Simulation summary

Calculations on BaSrPt [P3m1] with DFT-HSE06 (remark: doubtful: it includes the strain energy of another functional's geometry) yield a formation energy of -0.7 eV/atom.
Calculations on SrSiAs2 [I-42d] with DFT-HSE06 yield a formation energy of -0.7 eV/atom.
With r2SCAN+SOC, we obtain for RhAg8 [I4/mmm] (remark: doubtful: it includes the strain energy of another functional's geometry) a formation energy of 0.1 eV/atom.
Calculations on LaAlGe2 [Cmcm] with PET-OMAD-S (machine-learned potential) yield a formation energy of -0.5 eV/atom.